DFT-HSE06 predicts that an N vacancy with added H near the interface of Al2O3 on GaN(0001) (4.1 Å into the GaN from interface 1, the Ga face, (0001), of GaN against Al2O3) (remark: one site in one model; a metastable level; this method missed its lab check) has a thermodynamic charge transition level ε(+1/0) referenced to the GaN valence band maximum of 1.98 eV.

r2SCAN+rVV10 predicts that the band of the Si-O stretch of OH bonded to Si (mixed with the motion of the slab's own bonds; 2 modes per cell) at the reacting site before the step O-HfI3* + H2S → O-HfI2(SH)* + HI (earlier: HfI4 binds at O-H and loses I as HI) on α-cristobalite SiO2(101) with 4.9 single silanols per nm² (1.6 nm² cell) has a ⟨d⟩ of the stretching bonds of 1.616 Å, a Cartesian force constant of the bonded pair projected onto the bond axis of 28.4 eV/Å² and a portion of the band attributable to the stated motion of 77 %.

PBEsol ΔSCF on r2SCAN geometries predicts that the Al_Mg-F_O complex in rock salt MgO (charge 0, atom: Al with 5 O at 1.92 to 2.22 Å, part of the defect) (remark: such values missed their lab check, which had only other elements) has an Al 2p core-level shift with respect to Al_Mg in the +1 charge state of -2.11 eV.

HSE06 ΔSCF on r2SCAN+rVV10 geometries predicts that a C atom (in C6H16HfN2; bonded to 3 H and C; one of 2 alike) of the adsorbed product of the step O-H* + O-Hf(NEtMe)3* → (O)2Hf(NEtMe)2* + HNEtMe (earlier: Hf(NEtMe)4 binds at O-H and loses NEtMe as HNEtMe) on amorphous Ta2O5 bearing 4.7 OH groups per square nanometer (at a coverage of 0.79/nm²) (remark: its lab check passed, but had no case like this; one small patch, and a learned potential made the glass; the surface is metastable, as it has a lower form; the product may have lower forms) has a C 1s core ionization energy (relative to the vacuum level of the surface with no adsorbate, calibrated using one experimental peak) of 289.44 eV.

LAK on r2SCAN geometries gives a Ga atom (bonded to 4 O; 3.91 Å from the defect) at an O vacancy (charge +2; the missing O was bonded to 3 Ga; nearest metals Ga at 1.9 Å, Ga at 2.8 Å, Ga at 2.9 Å, Ga at 3.1 Å and Ga at 3.6 Å) in Ga-Zn-O in the amorphous phase (Ga:Zn at. ratio 5:1) (remark: such values missed their lab check; a learned potential made the glass; includes a lasting rearrangement of the glass) a C_Q(⁷¹Ga) of 18.5 MHz.

HSE06 on r2SCAN geometries predicts that an In atom (bonded to 6 O; 2.63 Å from the defect) at interstitial H (charge +1; as a hydroxyl; nearest metals In at 2.5 Å, Ga at 2.6 Å, Zn at 2.6 Å, In at 2.6 Å and In at 2.7 Å) in amorphous In-Ga-Zn oxide (In:Ga:Zn = 3:1:1) (remark: such values missed their lab check, which had only other elements; a learned potential made the glass) has a ¹¹⁵In quadrupolar coupling constant C_Q of -264 MHz.

rev-vdW-DF2 gives atomic I on Si-terminated NiSi2(111) with 6.1 I per nm² preadsorbed (lateral cell area: 1.15 nm²) (remark: this method missed its lab check on clean surfaces) an E_ads (negative if bound) of -1.97 eV and a ΔE_ads relative to the clean surface (positive = weaker adsorption) of 0.55 eV.

ωB97M-V//ωB97X-D3(BJ) predicts that the gas-phase protolysis WBr5 + N2H4 → W(NH2NH)Br4 + HBr (remark: this method missed its lab check on activation energies; strong spin-orbit coupling is left out) has a ΔH‡ (298 K, doublet path, vs. separated reactants) of -27.2 kJ/mol.

HSE06 on r2SCAN geometries predicts that an O atom (bonded to 2 In and 1 Ga; to 1 In and 2 Ga without the defect; 2.52 Å from the defect) at interstitial H (charge -1; as H on metal; nearest metals Ga at 1.6 Å, In at 2.3 Å, In at 3.0 Å, Ga at 3.4 Å and In at 3.5 Å) in In-Ga-O in the amorphous phase (In:Ga at. ratio 3:1) (remark: such values missed their lab check; a learned potential made the glass; usually not the lowest form at this charge; includes a lasting rearrangement of the glass) has a nuclear quadrupole coupling constant C_Q of ¹⁷O of 5.09 MHz.

DFT-PBEsol predicts that a 3-atom W cluster on bare Ge(100), with buckled dimers (p(2×2)) (lowest form found, including any reaction with the surface) (remark: the same calculation in r2SCAN+rVV10 missed its lab check; may include a change of the surface itself; an atom lies within the surface; it reacts with the surface, and a lower structure may well be missing) has an energy gain per atom on clustering of isolated adatoms (positive if clustering is favourable) of -0.15 eV.

r2SCAN+rVV10 gives the band of the bend of SiH bonded to Ge and two Si (mixed with the bend of SiH bonded to three Si; 3 modes per cell) beside the reacting site before the step SiH2Cl2(g) → SiHCl2* + H* (at two bonded surface atoms (bare Ge and bare Ge)) on otherwise hydrogen-terminated Si(110) surface (A_cell = 1.3 nm²) (remark: not checked against measurements) an integrated IR absorption intensity per cell, polarised along the surface normal of 2.5 km/mol.

DFT-r2SCAN predicts that cleavage through a sheet of Cu on Ta sites in the (10-10) plane of TaN (No. 187) (WC-type, Cu at 2.95 atoms/nm² (1 per 4 primitive cells of the plane), neutral cell, cleavage between planes 1.70 Å apart, N outermost on one fracture face and Ta on the other) (remark: r2SCAN probably overstates the clean faces' magnetism) has a decohesion energy without relaxation at a separation of 0.25 Å beyond the equilibrium interplanar spacing of 0.540 J/m2, a decohesion energy without relaxation at a separation of 0.45 Å beyond the equilibrium interplanar spacing of 1.368 J/m2, a decohesion energy without relaxation at a separation of 0.65 Å beyond the equilibrium interplanar spacing of 2.233 J/m2, a decohesion energy without relaxation at a separation of 0.9 Å beyond the equilibrium interplanar spacing of 3.186 J/m2, a decohesion energy without relaxation at a separation of 1.4 Å beyond the equilibrium interplanar spacing of 4.292 J/m2 and a decohesion energy without relaxation at a separation of 2.2 Å beyond the equilibrium interplanar spacing of 4.711 J/m2.

RPBE on rescaled r2SCAN geometries gives the Ir-H pair (Ir on Cu's site and interstitial H) in Cu (No. 225) (108-atom host supercell) (remark: not checked against measurements; only an order of magnitude, with no vibrational entropy) an equilibrium log₁₀[c_pair/(c1 c2)] in dilute solution at 100 °C (c1 and c2 for unpaired atoms, all concentrations per host atom) of 3.4 and an equilibrium log₁₀[c_pair/(c1 c2)] in dilute solution at 400 °C (c1 and c2 for unpaired atoms, all concentrations per host atom) of 2.4.

r2SCAN+rVV10 gives the reaction H2O(g) + C2H5* → OH* + C2H6(g) (exchange with a surface group; the molecule's H atom bonds to the surface group's C atom, and the rest of the molecule stays on the surface) at a surface Al atom on AlN(0001) with H covering the rest of the surface (H on three top atoms in four, a neighbouring Al bears H, 1.00 nm² cell) (remark: its k-points omit Γ, so the gap may be too wide; the surface rearranged as it relaxed) a vacuum-referenced LUMO level of the slab after the step and desorption of any gaseous product of -3.53 eV.

HISS predicts that Mg on Al's site in θ-Al2O3 (C2/m) (on the Al site with 6 O neighbours at a mean 1.93 Å, net spin 2 μB at charge +1 and 1 μB at charge 0) (remark: this method missed its lab check) has a (+/0) defect level above the top of the valence band of 0.78 eV and a donor ionization energy (+/0) of 7.06 eV.

rev-vdW-DF2 predicts that the reaction HCOOH* → HCO* + OH* on Ru(10-15) precovered with 8.9 O per nm² (1.35 nm² cell) (remark: the barrier may be too high, as the path starts above the reactants' lowest state; the layer rearranges into a higher form than its reference, and a lower one may exist; the search may have missed a lower arrangement of the layer) has a stretched C-O bond length in the TS geometry (bond breaking) of 2.19 Å, a magnitude of the imaginary frequency at the transition state in the rigid-slab approximation of 121 cm^-1, a q_ads(TS), net Bader charge of -0.48 e and a ΔZPE‡ (forward) of -0.09 eV.

r2SCAN+rVV10 gives a sulfur adatom on tungsten (110) (remark: not checked against measurements) an Eb of the adatom relative to the free atom (negative = bound) of -6.609 eV.

optB88-vdW//rev-vdW-DF2 gives the dissociation of adsorbed CH3C(CH2)NH2 into adsorbed CH3C(CH)NH2 and H on the Co/Si-terminated CoSi2(110) surface (remark: not checked against measurements) a reaction energy for separately adsorbed reactants and products of 0.29 eV.

HSE06 + one-dimensional multiphonon theory gives the Zn_Ga-V_Ga complex in wurtzite GaN (spin magnetic moments of 0 and 1 μB in charge states 0 and -1, respectively, metastable in charge state -1) (remark: the same atoms are lower as another defect; other routes probably dominate; such values missed their lab check badly, and real capture can be far faster) a direct nonradiative multiphonon hole capture cross section at T = 300 K, initial charge state -1 of 9.4e-19 cm², a direct nonradiative multiphonon hole capture cross section at T = 150 K, initial charge state -1 of 5.2e-19 cm², a direct nonradiative multiphonon hole capture cross section at T = 450 K, initial charge state -1 of 2.3e-18 cm², a hole capture coefficient Cp at 300 K by direct multiphonon capture, initial charge state -1 of 9.4e-12 cm³/s and an activation energy of the hole capture cross section near 300 K for charge state -1 of 0.05 eV.

PBEsol on r2SCAN geometries gives interstitially incorporated Nb in amorphous Ti47N33O20 (initial guess: largest voids, structure relaxed, mean across sites) (remark: not checked against measurements; a learned potential made the glass; the glass settled further at some sites) a solution energy relative to bulk Nb of -0.03 eV.

ωB97X-D3(BJ) gives the gas-phase protolysis Ni(CH2CHCH2)Cp + H2O2 → Ni(OOH)Cp + CH3CHCH2 a Ni–C interatomic distance for the bond that reacts in the first reactant of 1.94 Å, a Mayer bond order of the reacting Ni-C bond in the first reactant of 1.96, a Hirshfeld charge of Ni in the first reactant of 0.10 e, a bond distance d(H–O) (reactant 2, reacting bond) of 0.97 Å and a H–O Mayer bond order in the second reactant (reacting bond) of 0.98.

r2SCAN on HSE06 geometries gives F on O's site next to Sc on Hf's site in monoclinic HfO2 (P21/c) (charge -1, spin 1/2, on the O site with 3 Hf at a mean 2.08 Å, about C1 symmetry, nucleus: F with 1 Sc at 2.19 Å and 2 Hf at 2.19 to 2.23 Å, part of the defect, 2.19 Å from the atom with the most spin) a local spin population from Voronoi analysis of 0.009 electrons.

transition-state theory on rev-vdW-DF2//r2SCAN+rVV10 gives the reaction H* + H* → H2(g) (recombinative desorption) at two neighbouring top atoms (In-H and In-H) on H/InN(0001) (θ(H) = 3/4, in-plane cell area 1.30 nm²) (remark: r2SCAN+rVV10 missed its lab check on barriers) a log₁₀ of the first-order rate constant for barrier crossing at 400 °C, in s⁻¹ of 5.6, a log₁₀ of the first-order rate constant for barrier crossing at 550 °C, in s⁻¹ of 7.0 and a log₁₀ of the first-order rate constant for barrier crossing at 700 °C, in s⁻¹ of 7.9.

DFT-HSE06 predicts that interstitial O near the interface of amorphous Al2O3 on amorphous InGaZnO4 (6.0 Å into the amorphous InGaZnO4 from interface 2, bonded to 2 O at charge +2, bonded to 1 Ga + 3 In + 1 Zn at charge -2) (remark: one site in one model; a metastable level; the defect moves or rebonds away from this site; not converged with the cell's size; this method missed its lab check) has a trap energy ET − EV for the +1/0 transition, with respect to the a-InGaZnO4 valence band of 1.05 eV, an EC − Et (+1/0, a-InGaZnO4) of 1.58 eV, a trap energy ET − EV for the +1/0 transition, with respect to the a-Al2O3 valence band of 0.98 eV and an EC − Et (+1/0, a-Al2O3) of 4.46 eV.

LAK on r2SCAN geometries predicts that an In atom (bonded to 6 O at 2.14 to 2.45 Å) in In-Zn-O in the amorphous phase (In:Zn at. ratio 1:1) (defect-free quenched configuration #7) (remark: such values missed their lab check, which had only other elements; a learned potential made the glass) has a ¹¹⁵In quadrupolar coupling constant C_Q of 151 MHz.

PBEsol ΔSCF on r2SCAN geometries predicts that Mg on In's site next to Se on P's site in zinc-blende InP (F-43m) (charge 0, atom: Mg with 3 P at 2.49 Å and 1 Se at 2.63 Å, part of the defect) (remark: such values missed their lab check, which had only other elements; one k-point can split like atoms by about 0.3 eV; the frozen core may make Mg's shifts 10 to 20% too large) has a Mg 2p core-level shift with respect to Mg_In in the -1 charge state of 0.55 eV.

DFT (LDA) gives AlN:Mg,Sn (25 and 25 cat%, respectively), layered hexagonal structure with the layers fixed flat (stress-free, Al24Mg12Sn12N48 SQS supercell, one configuration) (remark: not checked against measurements) a unit-cell dimension a of 3.442 Å and a c-axis lattice parameter of 4.357 Å.

binary-encounter-Bethe (BEB) theory on G0W0 levels//ωB97X-D3(BJ) predicts that gaseous Si(OEt) (name: ethoxosilicon) (remark: this method missed its lab check) has a peak electron-impact TICS of 11.2 Å².

r2SCAN+rVV10//rev-vdW-DF2 predicts that the sublimation reaction 1/2 Pt2(CO)2Cl4(s) = PtCCl2O(g) (molecular solid, space group: P42/m, formula units per primitive cell: 2) (remark: the same calculation in rev-vdW-DF2 missed its lab check on differences between like compounds) has a magnitude of the static lattice energy (vibrations neglected) of 170.8 kJ/mol and a ΔH_sub(298 K) of 165.3 kJ/mol.

transition-state theory with Eckart tunneling on ωB97M-V//ωB97X-D3(BJ) predicts that the gas-phase abstraction Co(EtCp)2 + CH3 → Co(cyclo[C(CHCH3)CHCHCHCH])(EtCp) + CH4 (remark: not checked against measurements) has a log10 per-collision reaction probability (HPL, 100 °C) of -7.7, a log10 per-collision reaction probability (HPL, 200 °C) of -7.0, a log10 per-collision reaction probability (HPL, 300 °C) of -6.5 and a log10 per-collision reaction probability (HPL, 400 °C) of -6.1.

DFT-r2SCAN predicts that N on O's site in amorphous In-Zn oxide (In:Zn = 5:1) (at an O site originally bonded to In at 2.04 Å, In at 2.07 Å, In at 2.11 Å) (remark: a learned potential made the glass; not checked against measurements, and a related check on crystals missed; a single hole may be bound too weakly; one site in one model; includes a lasting rearrangement of the glass) has a correlation energy U including structural relaxation of 0.16 eV.

RPBE predicts that an O vacancy near the interface of SiO2 on Si(001) (0.0 Å into the Si from interface 1, total charge 0, reaction: among the atoms of Si-Si + HCl, a step that breaks Si-Si and Cl-H and forms Si-H, Si-H and Si-Cl) (remark: one path at one site in one model; not checked against measurements) has a ΔE = E_final − E_initial of 0.56 eV.